Simulation summary

| formula | space group | system | method | computed min. direct gap [eV] |
|---|---|---|---|---|
| LiInCl4 | R-3m | at 2 GPa | HSE06@PBE | 3.902 |